First-principles data

Task: estimate the PBEsol result for NbMoAs₄ (space group C2/m, no. 12).
Answer: electronic DOS in a window of about ±0.2 eV centered on the Fermi energy 0.565 states/eV per atom

Task: estimate the PBE result for BaSr₃Zr₄O₁₂ (space group Pm, no. 6).
Answer: mean separation ⟨d⟩ between strontium and its 8 closest neighbors 2.761 Å and mean separation ⟨d⟩ between barium and its 8 closest neighbors 2.855 Å

Q: What does PET-OMAD-S (machine-learned potential) give for a (112̄0)-oriented TiNbC₂ surface (space group R3̄m, no. 166) (thickness t = 4.6 Å)?
A: The specific surface energy is 3.8 J/m2.

Q: What does PET-MAD-S 1.6 (machine-learned potential) give for a neutral vacant La site (Va_{La}) in anti-ThCr2Si2-type La₂BiO₂ (25-atom supercell, referenced to the pure elements)?
A: The defect formation energy is 6.3 eV.